amorphous In-Zn oxide (In:Zn = 1:3), O atom (bonded to 1 In and 3 Zn; 3.27 Å from the defect) at an O vacancy holding one H (charge -1; as H on metal; the missing O was bonded to 1 In and 3 Zn; nearest metals Zn at 1.5 Å, Zn at 2.0 Å, Zn at 2.1 Å, In at 2.1 Å and In at 3.5 Å); r2SCAN (remark: not checked against measurements; a learned potential made the glass; it may ionize in a larger cell; metals trap two of the electrons, and in HSE06 such forms are almost never as stable as charge +1; without the cell's charged background, about 0.2 eV higher per unit of positive charge; with the core hole its sign may differ); initial-state chemical shift of the O 1s binding energy from its mean in the defect-free film -0.38 eV; O 1s binding energy shift in the initial-state approximation, relative to the same atom without the defect 0.15 eV
low-density non-crystalline InGaZnO4 (mass density 5.53 g/cm³), O atom (of a hydroxyl; neighbours Zn at 1.94 Å (which has 4 O), Zn at 2.12 Å (4 O), In at 2.32 Å (5 O); H at 0.995 Å; 0.99 Å from the defect) at interstitial H (charge -1; as a hydroxyl; nearest metals Zn at 2.3 Å, Zn at 2.4 Å, Ga at 3.0 Å, In at 3.0 Å and Zn at 3.0 Å); r2SCAN (remark: not checked against measurements; a learned potential made the glass; metals trap two of the electrons, and in HSE06 such forms are almost never as stable as charge +1; includes a lasting rearrangement of the glass; without the cell's charged background, about 0.2 eV higher per unit of positive charge; with the core hole its sign may differ); initial-state chemical shift of the O 1s binding energy from its mean in the defect-free film 0.26 eV; O 1s binding energy shift in the initial-state approximation, relative to the same atom without the defect 0.97 eV